DFT results

When the magnesium–titanium complex (Mg_Hf–Ti_Hf) in hafnium zirconate (Pc, No. 7) (compositionally ordered alloy) is calculated with r²SCAN (remark: the host may rearrange around Mg_Hf(0)), the binding energy (positive if they attract) (Mg_Hf(0) + Ti_Hf(0) → Mg_Hf–Ti_Hf(0)) is 0.39 eV.
We ran HSE on F on O's site next to a vacancy of O in α-quartz SiO2 (P3221) and found that its binding energy (positive if they attract) (F_O(+1) + v_O(0) → F_O–v_O(+1)) is 0.23 eV and its binding energy (positive if they attract) (F_O(-1) + v_O(0) → F_O–v_O(-1)) is 0.21 eV.
We ran HSE on the carbon–sulfur complex (C_Ga–S_N) in wurtzite gallium mononitride (remark: the host may rearrange around C_Ga–S_N(0)) and found that its binding energy (positive if they attract) (Fermi level at the conduction band's bottom) is 1.34 eV and its binding energy (positive if they attract) (between neutral defects) is 1.34 eV.
When the nitrogen–vacancy complex (N_O–V_O) in monoclinic hafnium(IV) oxide is calculated with r²SCAN (remark: the host may rearrange around N_O–v_O(+7); N_O–v_O(+7) may not be converged; N_O(+5) may not be converged), the binding energy (positive if they attract) (N_O(+5) + v_O(+2) → N_O–v_O(+7)) is -1.18 eV.
We ran HSE on the aluminum–nitrogen complex (Al_Si–N_O) in hafnium(IV) silicate (I4_1/amd, No. 141) (remark: the host may rearrange around Al_Si–N_O(+2)) and found that its binding energy (positive if they attract) (Al_Si(0) + N_O(+2) → Al_Si–N_O(+2)) is 3.28 eV.
We ran r²SCAN on Hf on La's site next to N on O's site in hexagonal La2O3 (P-3m1) (remark: the host may rearrange around N_O(+2)) and found that its binding energy (positive if they attract) (Hf_La(+1) + N_O(+2) → Hf_La–N_O(+3)) is 0.67 eV.
We ran HSE on the boron–scandium complex (B_Al–Sc_Al) in wurtzite aluminium nitride (P6_3mc, No. 186) and found that its binding energy (positive if they attract) (B_Al(+1) + Sc_Al(0) → B_Al–Sc_Al(+1)) is 0.42 eV, its binding energy (positive if they attract) (B_Al(0) + Sc_Al(0) → B_Al–Sc_Al(0)) is 0.13 eV and its binding energy (positive if they attract) (B_Al(0) + Sc_Al(0) + e⁻ → B_Al–Sc_Al(-1)) is 0.20 eV.
When the yttrium–vacancy complex (Y_Ca–V_Ca) in calcium difluoride (Fm-3m, No. 225) is calculated with HSE (remark: the host may rearrange around v_Ca(0)), the binding energy (positive if they attract) (between neutral defects) is 7.98 eV.